Q: What does r²SCAN+rVV10 give for CeLa₃K₃S₈ (R3̄m, No. 166)?
A: The distance to the next valence band is 0.00 eV.

Q: What does r2SCAN give for Rb2YNpO6 (Fm-3m)?
A: The distance to the next valence band is 0.00 eV.

Q: What does r²SCAN+rVV10 give for Ga₂SrI₈ (C2/m, No. 12)?
A: The distance to the next valence band is 0.00 eV.

Task: estimate the r²SCAN+rVV10 result for Rb₇O₂Br₃ (I4/mmm, No. 139).
Answer: distance to the next valence band 0.00 eV